DFT results

With r2SCANh, we obtain for alpha-LiIO3 (remark: of the electrons alone, at long wavelengths) an optical refractive index of 1.81 and a linear birefringence of 0.124. In experiments on it, the refractive index is 1.883 (hexagonal, at 633 nm) and the size of the birefringence is 0.15 (α, single crystal, approximate, no - ne).
Calculations on spinel CoCr2O4 (Fd-3m) with PBEsol+U (remark: of the electrons alone, at long wavelengths, on the crystal relaxed again in that) yield an optical refractive index of 2.44.
With LDA, we obtain for double perovskite Ba2YTaO6 (Fm-3m) (remark: of the electrons alone, at long wavelengths) an optical refractive index of 2.16 and a linear birefringence of 0.000.
With PBE, we obtain for zabuyelite (Li2CO3) (remark: of the electrons alone, at long wavelengths) an optical refractive index of 1.54 and a linear birefringence of 0.159. Experiment gives it a refractive index of 1.43 (monoclinic, at 589 nm, lower of two listed values).
Calculations on KF (Fm-3m) with r2SCAN0 (remark: of the electrons alone, at long wavelengths) yield an optical refractive index of 1.37 and a linear birefringence of 0.000. When it is measured, the refractive index is 1.363 (at 589 nm).
Calculations on KI (Fm-3m) (on the r2SCAN+rVV10 structure) with r2SCAN+rVV10 with independent particles and G0W0's gap, at long wavelengths yield an optical refractive index of 1.64 and a linear birefringence of 0.000. As measured, it has a refractive index of 1.667 (cubic, at 589 nm).
Calculations on SmAlO3 perovskite with HSEsol (remark: of the electrons alone, at long wavelengths) yield an optical refractive index of 1.99 and a linear birefringence of 0.0338.
Calculations on Ca2AlNbO6 (P21/c) (on the r2SCAN+rVV10 structure) with r2SCAN (remark: of the electrons alone, at long wavelengths) yield an optical refractive index of 2.06 and a linear birefringence of 0.0163.